copper [Fm-3m], F in an interstitial site at the coherent twin boundary with (111) twin plane
functional: r²SCAN
remark: not checked against measurements
E_seg at the most favorable fault site, negative for attraction to the fault: -0.134 eV

boron nitride [F-43m], Si_N at the (111) CTB, rotational twin, defect charge q = -1
functional: PBEsol on r²SCAN geometries
remark: not checked against measurements
dopant segregation energy at the site closest to the fault plane, taken from the side of the polar fault with the lower dopant energy, negative values meaning segregation is favored: -0.094 eV
dopant segregation energy at the most favorable site near the fault, taken from the side of the polar fault with the lower dopant energy, negative values meaning segregation is favored: -0.110 eV

germanium [P63/mmc], Ge-site Hf substitution at the I3 (T2) fault lying in the (0001) plane, defect charge of 0
functional: HSE06 on r²SCAN geometries (VASP)
remark: not checked against measurements
segregation energy at the site closest to the fault plane (negative = bound): 0.093 eV
E_seg at the most stable site near the fault, negative for binding: 0.079 eV

elemental ruthenium [P63/mmc], Ga_Ru at the (10-12) CTB
functional: r²SCAN
remark: not checked against measurements; the reference site may not be converged
E_seg at the tighter in-plane site of the fault, negative for binding: -0.568 eV